Simulation summary

Task: estimate the r2SCAN+D3(BJ) result for ordered SnS0.25Se1.5Te0.25 [P3m1].
Answer: volume 26.6 Å³ per atom